Crystal	Space group	Case	Theory	Result
rutile VO2	-	(001)-oriented surface, d_slab = 7.1 Å	DFT-PBEsol	D(E) averaged from about 0.2 eV below to about 0.2 eV above E_F 0.466 states/eV per atom; degree of spin polarisation around E_F 92.20 %; maximum atom-resolved spin moment 1.005 μB
ordered W0.6Mo0.4	Fmmm	(010)-oriented surface, d_slab = 4.5 Å	DFT-r2SCAN	D(E) averaged from about 0.2 eV below to about 0.2 eV above E_F 0.917 states/eV per atom